Calculated properties

According to DFT-r2SCAN, a free-standing 1.71 nm thick (0001) film of Ru (space group P63/mmc) (8 atomic layers, with 7.9 H atoms/nm² adsorbed in an ordered layer on the top face, 300 K, current along [11-20], by projection on atomic spheres) has a ballistic conductance projected onto the H adsorbate, normalized to the total of 0.1 %, a fraction of the ballistic conductance carried by layer 1 from the top of 16.0 %, a fraction of the ballistic conductance carried by layer 2 from the top of 10.9 %, a fraction of the ballistic conductance carried by layer 3 from the top of 10.4 %, a fraction of the ballistic conductance carried by layer 4 from the top of 11.9 % and a fraction of the ballistic conductance carried by layer 5 from the top of 11.4 %. According to DFT-r2SCAN, a freestanding 0.91 nm (111) film of molybdenum (Mo) (space group Im3̄m, no. 229) (thickness 10 ML, temperature 300 K, current direction [101̄], resolved by atomic-sphere weights) has a fraction of the ballistic conductance carried by layer 1 from the top of 12.2 %, a fraction of the ballistic conductance carried by layer 2 from the top of 10.0 %, a fraction of the ballistic conductance carried by layer 3 from the top of 13.5 %, a fraction of the ballistic conductance carried by layer 4 from the top of 6.6 % and a fraction of the ballistic conductance carried by layer 5 from the top of 7.7 %.